clean W(110), reaction C4H10O3P* + H2O → BuPO3H2 + OH* at a full inhibitor layer of butylphosphonic acid (bound by BuPO3H2 → PC4H10O3* + ½ H2; 5.4 per nm²), 1.48 nm² supercell, gas pressure 10 Pa / transition-state theory on r2SCAN+rVV10 (remark: this method missed its lab check on layers' densities and losses) / Arrhenius activation energy of the reaction from the adsorbed state (250 °C): 1.09 eV / log10 of the prefactor of the reaction from the adsorbed state in s⁻¹ (250 °C): 13.2 / log10 of the rate constant of the reaction from the adsorbed state in s⁻¹ (250 °C): 2.7 / log10 of the reaction probability per collision (250 °C): -13.0
amorphous In-Ga-Zn oxide (In:Ga:Zn = 5:1:6), Zn atom (bonded to 4 O; 2.48 Å from the defect) at interstitial H (charge -1; as a hydroxyl; nearest metals Zn at 2.4 Å, Zn at 2.5 Å, In at 2.5 Å, Zn at 2.5 Å and In at 2.9 Å) / r2SCAN (remark: such values missed their lab check; a learned potential made the glass; metals trap two of the electrons, and in HSE06 such forms are almost never as stable as charge +1; includes a lasting rearrangement of the glass) / quadrupole coupling C_Q of ⁶⁷Zn: -16.7 MHz / field-gradient asymmetry η: 0.89
acetone adsorbed on bare monoclinic HfO2(-111), non-dissociative adsorption, θ = 0.76 nm⁻² / r2SCAN+rVV10 (remark: a bond of the surface opens) / net Bader charge on the adsorbate: -0.11 e / vacuum level shift on adsorption: -0.22 eV
gas-phase dissociation Hf(tBu)(OMe)3⁺ → Hf(OMe)3⁺ + tBu / ωB97M-V//ωB97X-D3(BJ) (remark: not checked against measurements) / dissociation energy at 0 K: 1.88 eV